| formula | symmetry | system | functional | remark | result | lab value |
|---|---|---|---|---|---|---|
| MgZn2-type Li<sub>2</sub>Ca | - | r2SCAN structure | DFT-HSE06 | - | product ρλ of resistivity and mean free path (constant mean free path, along a) 11.7 ×10⁻¹⁶ Ω m²; product ρλ of resistivity and mean free path (constant mean free path, along c) 15.6 ×10⁻¹⁶ Ω m²; product ρλ of resistivity and mean free path (constant mean free path, from the conductivity's mean over directions) 12.7 ×10⁻¹⁶ Ω m² | - |
| hexafluorobutadiene adsorbed on bare amorphous InGaZnO4 | - | coverage 0.86 per nm², intact | rev-vdW-DF2//r2SCAN+rVV10 | not checked against measurements; one small patch, and a learned potential made the glass; a bond of the surface opens | adsorption energy (negative if bound) -2.63 eV | - |
| the gas-phase dissociative electron attachment e⁻ + SeH(OEt) → Se(OEt)⁻ + H | - | - | PBE0-D3(BJ)//ωB97X-D3(BJ) | not checked against measurements | thermochemical threshold energy at 0 K 1.11 eV | - |
| Al2O3 on cation-terminated In0.5Ga0.5As(001) | - | O atom (bonded to 4 Al at 1.86 to 2.05 Å; 5.2 Å from the defect's centre; 5.2 Å into the amorphous Al2O3 from the interface) at an O vacancy (charge +2; 5.8 Å into the amorphous Al2O3 from the interface) in a stack | PBEsol ΔSCF on HSE06 geometries | atoms' shifts narrowly missed their lab check; one small model of the interface; the alloy is an ordered stand-in; atoms move off their sites | core-level O 1s binding-energy shift (relative to the mean line inside the amorphous Al2O3 without the defect) 1.42 eV; initial-state part of the O 1s shift (relative to the mean line inside the amorphous Al2O3 without the defect) 1.77 eV; final-state (screening) part of the O 1s shift (relative to the mean line inside the amorphous Al2O3 without the defect) -0.35 eV | - |
| bare Al(111) | - | O atom (in C5MoO5; bonded to C; one of 5 alike) of the adsorbed product of the step Mo(CO)6 → Mo(CO)5* + CO*, coverage 0.91 per nm² | PBEsol ΔSCF on r2SCAN+rVV10 geometries | its lab check passed, but had no case like this; the product may have lower forms | core-level O 1s binding energy (from the Fermi level, calibrated to one measured line) 532.77 eV | - |
| gas-phase dissociation ZnEt2(AsH3)⁻ → ZnEt(AsH3)⁻ (as loosely held pieces) + C2H5 | - | - | ωB97M-V//ωB97X-D3(BJ) | not checked against measurements; the ion is at best metastable | dissociation energy at 0 K 1.69 eV | - |
| TaC | Fm-3m | Au on C's site, rich limits set by the pure elements or spontaneous vacancies, ignoring other compounds | RPBE on r2SCAN geometries | not checked against measurements | solution energy (Ta-rich, Au from bulk Au) 4.97 eV; solution energy (C-rich, Au from bulk Au) 5.39 eV | - |
| reaction cyclo[CH2CH2CH2CHCHCH]* → chd* + H* on Si-terminated tetragonal WSi2(112) | - | chd: 1,3-cyclohexadiene | optB88-vdW//rev-vdW-DF2 | the same calculation in rev-vdW-DF2 missed its lab check; the barrier may be too low, as DFT didn't follow the whole path | activation barrier from the adsorbed reactant 0.82 eV | - |
| GaAs (space group F-43m) doped with N to 1.4×10²¹ cm⁻³ (6.25% substitution of As) | - | periodic array of neutral dopants, at the undoped r2SCAN lattice, no spin-orbit coupling | TASK on r2SCAN geometries | not checked against measurements | dopant scattering potential for electrons (rms matrix element times cell volume, between states 1.11 Å⁻¹ apart and 0.41 eV from the band edge) 120 eV Å³ | - |
| vacuum-separated HfO<sub>2</sub> (110) slab containing 4 cation planes and constructed from the tetragonal structure (space group P42/nmc) | - | indexed on a 3.6 × 3.6 × 5.2 Å cell, bare, held to its symmetry | r2SCAN on r2SCAN+rVV10 geometries | not checked against measurements | energy of the crystal that it was cut from relative to the bulk monoclinic (P21/c) phase 147.5 meV per cation | - |
| BN | F-43m | interstitial N, in its lowest form at each charge | DD-r2SCAN | not checked against measurements | transition level above valence band (+1/0) 2.30 eV; pressure coefficient of the transition level's height above the valence band (+1/0) 1 meV/GPa; pressure coefficient of the transition level's depth below the conduction band (+1/0) 3 meV/GPa | - |
| tetragonal (P42/nmc) ZrO2 with Sc on 6.25% of the cation sites and F on 3.12% of the anion sites | - | stress-free, one quasi-random Zr30Sc2O62F2 cell | DFT (LDA) | not checked against measurements | shortest edge of the pseudocubic cell 5.032 Å; middle edge of the pseudocubic cell 5.032 Å; longest edge of the pseudocubic cell 5.110 Å | - |
| HfZrO4 | P21 | Zn on Hf's site, an ordered alloy | DFT-HSE06 | this charge state isn't settled | distance from the Zn atom to its nearest neighbour, O (charge +2) 1.93 Å; displacement of the Zn atom from the lattice site (charge +2) 0.59 Å; distance from the Zn atom to its nearest neighbour, O (charge 0) 1.93 Å; displacement of the Zn atom from the lattice site (charge 0) 0.32 Å; distance from the Zn atom to its nearest neighbour, O (charge -2) 2.00 Å; displacement of the Zn atom from the lattice site (charge -2) 0.25 Å | - |
| divanadium nitride | P-31m, no. 162 | substitutional Co on the N site (Co<sub>N</sub>), the lowest of the inequivalent sites | DFT-r2SCAN | - | Bader charge of Co -1.36 e; magnetic moment of Co 0.0 μB; relaxation volume 8.8 Å³; shortest Co-V distance 2.06 Å | - |
| bare (0001)-oriented ruthenium surface | - | C atom (in C3H7Cl2Si; bonded to 3 H and C) of reacted Si(nPr)Cl3 (split into C3H7Cl2Si (on Ru) and Cl (on Ru)), coverage 0.99 per nm² | r2SCAN ΔSCF on r2SCAN+rVV10 geometries | its lab check passed, but had no case like this; other products may be lower; the hole is probably overscreened in this small cell; a charge-transfer final state, so the main line may lie higher | core-level C 1s binding energy (from the Fermi level, calibrated to one measured line) 284.82 eV | - |
| aqueous [CrO<sub>2</sub>F<sub>3</sub>(OH)]²⁻ ion | - | distorted octahedral, singlet | B3LYP-D4/C-PCM with no outer waters | - | shortest bond length from Cr to F 1.888 Å; longest bond length from Cr to F 2.058 Å; shortest bond length from Cr to oxo 1.582 Å; longest bond length from Cr to oxo 1.590 Å; bond length from Cr to hydroxide 1.861 Å | - |
| neutral aqueous hydrolysis of SiHF<sub>2</sub>-H at the Si–H bond | - | 3 further explicit waters, in pure water, associative path | PBE0-D3(BJ)/SMD//B3LYP-D4 | this method missed its lab check; the change with temperature is unreliable | log10 of the Eyring rate per bond in s⁻¹ (80 °C, in pure water) 3.3; log10 of the Eyring rate per bond in s⁻¹ (160 °C, in pure water) 3.8 | - |
| an extra Ru atom in amorphous WSi2 | - | relaxed from the largest voids, mean over sites | DFT-r2SCAN | not checked against measurements; a learned potential made the glass | solution energy (against bulk Ru) -1.37 eV | - |
| H interstitial in amorphous In-Ga-Zn-O (In:Ga:Zn = 3:2:1) | - | mean over 5 sites with 2 In around the site | DFT-HSE06 | a learned potential made the glass; not checked against measurements; in r2SCAN it would probably ionise first at some sites; a larger cell would probably lower r2SCAN's barrier at some sites | lowest single-hop barrier (charge -1, from H on metal to a hydroxyl) 0.87 eV | - |
| low quartz (silicon(IV) oxide) | - | substitutional Ge on the Si site paired with the O self-interstitial (Ge<sub>Si</sub>–O<sub>i</sub>), charge 0, C1 symmetry, local vibrational mode: the only one, an asymmetric O-O-Si stretch, in a phonon gap | RPBE at r2SCAN's lattice | its lab check passed, but had no case like this | harmonic wavenumber 927 cm-1 | - |
| cleavage of the Sn–O bond in the tin-oxo resist model cluster Sn(OH)<sub>3</sub>-OSn(OH)<sub>2</sub>CH<sub>3</sub> by aqueous H<sub>3</sub>PO<sub>4</sub> | - | 3 further explicit waters, etchant at 1 mol/L, a path on which the metal first binds the new group | PBE0-D3(BJ)/SMD//B3LYP-D4 | this method missed its lab check; rough, as its top isn't a saddle; the metal has fewer neighbors than in many solids, so may react far more easily than its film; the metal may hold too few waters; ωB97M-V's barriers on metals are below measured ones; forms with a further bridge, which can be much lower, were left out | Gibbs energy barrier at 25 °C (largest rise from the reactants or any minimum reached first) 45.6 kJ/mol; log10 of the Eyring rate per bond in s⁻¹ (25 °C, 1 mol/L of etchant) 4.8 | - |
| α-Al2O3 | R-3c | K on Al's site, charge -2, K relaxed off the site, no free-carrier scattering, 1e20 defects/cm³ | r2SCAN + T-matrix and Boltzmann transport | this method missed its lab check on dopants that give free carriers; the defect's scattering is probably a little low | mean phonon-defect scattering rate from the force-constant change alone (2 THz) 1.0 ns⁻¹; mean phonon-defect scattering rate from the force-constant change alone (3 THz) 5.4 ns⁻¹; mean phonon-defect scattering rate from the force-constant change alone (4 THz) 21 ns⁻¹; mean phonon-defect scattering rate from the force-constant change alone (6 THz) 160 ns⁻¹; mean phonon-defect scattering rate from the force-constant change alone (8 THz) 190 ns⁻¹; mean phonon-defect scattering rate from the force-constant change alone (12 THz) 230 ns⁻¹ | - |
| shandite-type Rh<sub>3</sub>In<sub>2</sub>S<sub>2</sub> | - | r2SCAN structure | LAK | - | ballistic conductance per area (across the (0001) plane) 0.332 ×10¹⁵ S/m²; ballistic conductance per area (across the (10-10) plane) 0.363 ×10¹⁵ S/m²; ballistic conductance per area (across the (11-20) plane) 0.364 ×10¹⁵ S/m²; ballistic conductance per area (across the (10-11) plane) 0.373 ×10¹⁵ S/m² | - |
| the gas-phase reaction Hf(CH2tBu)(NMe2)3 → Hf(NMe2)3 + CH2tBu | - | - | ωB97M-V//PBE0-D3(BJ) | not checked against measurements | bond dissociation enthalpy at 298 K 328.6 kJ/mol; Gibbs energy of reaction at 298 K and 1 bar 268 kJ/mol; Gibbs energy of reaction at 500 K and 1 bar 225 kJ/mol; Gibbs energy of reaction at 700 K and 1 bar 183 kJ/mol | - |
| amorphous 3:1:2 indium-gallium-zinc oxide | - | O atom (bonded to 4 In; 2.70 Å from the defect) at interstitial H (charge -1; as a hydroxyl; nearest metals In at 2.3 Å, In at 2.4 Å, In at 2.4 Å, In at 2.8 Å and In at 2.9 Å) | HSE06 on r2SCAN geometries | such values missed their lab check; a learned potential made the glass; it may ionize in a larger cell; metals trap two of the electrons, and in HSE06 such forms are almost never as stable as charge +1 | quadrupole coupling C_Q of ¹⁷O -1.25 MHz | - |
| a-InZnO (In:Zn = 1:2) | - | Zn atom (bonded to 4 O; 3.54 Å from the defect) at an O vacancy (charge 0; the missing O was bonded to 4 In; nearest metals In at 1.7 Å, In at 1.8 Å, In at 2.5 Å, Zn at 2.9 Å and In at 2.9 Å) | HSE06 on r2SCAN geometries | such values missed their lab check; a learned potential made the glass; includes a lasting rearrangement of the glass | quadrupole coupling C_Q of ⁶⁷Zn -13.7 MHz | - |
| copper | Fm-3m, no. 225 | Ge substitutional (Ge<sub>Cu</sub>) | PBEsol + defect scattering theory | - | residual resistivity in the dilute limit 3.13 μΩ cm per at.% | - |
| amorphous In-Ga-Zn oxide (In:Ga:Zn = 4:2:3) | - | O atom (bonded to 2 In and 1 Zn; to 3 In and 1 Zn without the defect; 2.43 Å from the defect) at an O vacancy (charge +2; the missing O was bonded to 1 In, 1 Ga and 2 Zn; nearest metals Zn at 2.1 Å, In at 2.5 Å, Ga at 2.6 Å, Zn at 2.7 Å and Zn at 3.5 Å) | DFT-r2SCAN | not checked against measurements; a learned potential made the glass; includes a lasting rearrangement of the glass; without the cell's charged background, about 0.2 eV higher per unit of positive charge; with the core hole its sign may differ | initial-state O 1s binding-energy shift (relative to its element's mean in the defect-free film) 0.50 eV; initial-state O 1s binding-energy shift (relative to the same atom without the defect) -0.01 eV | - |
| alpha-TiAu | - | - | RPBE | - | lattice constant a 3.376 Å; lattice constant c 6.175 Å | a = 3.33 Å (TiCu type (B11), room-temperature phase) |
| H/Si(100)-(2×1) (1 ML, one H per dimer atom) | - | C atom (in C9H17HfN2; bonded to 3 H and N; one of 4 alike) of the adsorbed product of the step Si-H* + HfCp(NMe2)3 → Si-Hf(C5H5)(NMe2)2* + HNMe2, coverage 0.85 per nm² | HSE06 ΔSCF on r2SCAN+rVV10 geometries | not checked against measurements; the product may have lower forms | core-level C 1s binding-energy shift (relative to C bonded to 3 H and N in gaseous HfCp(NMe2)3) -0.05 eV | - |
| interstitial B at the Σ5 (310)[001] symmetric tilt grain boundary in θ-CuAl2 | - | one solute atom per 0.91 nm² | DFT-r2SCAN | not checked against measurements | segregation energy from an interstitial site in bulk CuAl2 (negative if bound) (most stable site) -0.31 eV | - |
| dangling bond on twofold Si-coordinated N with H added near the Si<sub>3</sub>N<sub>4</sub>/Si(001) interface | - | 0.6 Å into the amorphous Si3N4 from interface 2 | HISS | one site in one model; shallow levels aren't counted; a lower structure may be missing | stable charge across the gap of Si 0.00 e | - |